DFT results

Task: estimate the r2SCAN+rVV10 result for LaYTe₄S₂ (Amm2, #38).
Answer: magnetic moment 0.00 Bohr magnetons per atom

Q: What does r2SCAN give for MoIrPt (Imm2, #44)?
A: The magnetic moment is 0.00 Bohr magnetons per atom.

Q: What does r2SCAN+rVV10 give for ZrNb₂WO₄(AsO₄)₄ (I4, #79)?
A: The magnetic moment is 0.00 Bohr magnetons per atom.

Task: estimate the r2SCAN result for SnIF (P2₁, #4).
Answer: magnetic moment 0.00 Bohr magnetons per atom